According to DD-r2SCANH, monoclinic In<sub>2</sub>MgSe<sub>2</sub>Te<sub>2</sub> (space group C2) ((001) in-plane biaxial strain of -3.6%) has a calculated band gap of 2.11 eV.
At the HSE06 level, CdZn3S3Te (space group R3m) shows a calculated band gap of 2.03 eV.
According to r2SCAN+rVV10, trigonal FeNb<sub>2</sub>O<sub>9</sub>Sr<sub>3</sub> (space group P-3m1) has a calculated band gap of 0.00 eV.
At the HSE06+D3(BJ) level, AgSb2F12 (space group P-1) shows a calculated band gap of 0.00 eV.
At the r2SCAN+D3(BJ) level, CaNS3 (space group R-3) shows a calculated band gap of 0.00 eV.
At the r2SCAN level, tetragonal F<sub>3</sub>KMn (space group I4/mcm) (+1.5% [001] uniaxial strain) (remark: not the ground state) shows a calculated band gap of 2.45 eV.
At the HSE06 level, tetragonal Ga<sub>2</sub>In<sub>3</sub>Sb<sub>5</sub> (space group I-4m2) (shear strain of +1.5% between the [110] and [001] directions) shows a calculated band gap of 0.26 eV.
According to HSE06, PdSeBr (space group C2/m) (on the lattice of PdSBr) has a calculated band gap of 1.35 eV.
According to PBEsol, orthorhombic Co<sub>2</sub>NiPdPt<sub>4</sub> (space group Amm2) has a calculated band gap of 0.00 eV.
At the PBEsol level, orthorhombic Ag<sub>2</sub>O<sub>3</sub> (space group Fdd2) shows a calculated band gap of 0.41 eV.
At the PBEsol+DMFT level, V2GaC (space group R-3m) shows a calculated band gap of 0.00 eV.
In the lab, unstrained La3NbO7 (phase not stated) shows a band gap of 3.9 eV (powder). According to evGW0@r2SCAN, weberite-type La<sub>3</sub>NbO<sub>7</sub> (space group Pnma) ((100) in-plane biaxial strain of +2.4%) has a calculated band gap of 5.09 eV.